First-principles data

α-Al2O3, C_O center, charge +1, spin 1/2, about C1 symmetry, nucleus: Al with 5 O at 1.81 to 2.06 Å, 2.41 Å from the atom with the most spin | HSE (remark: this charge is never the stable one; the isotropic part lacks core polarization) | smallest-magnitude principal value of the ²⁷Al hyperfine tensor: 4.88 MHz | ²⁷Al principal hyperfine constant A_ii (middle in magnitude): 4.99 MHz | largest-magnitude principal component of A(²⁷Al): 20.4 MHz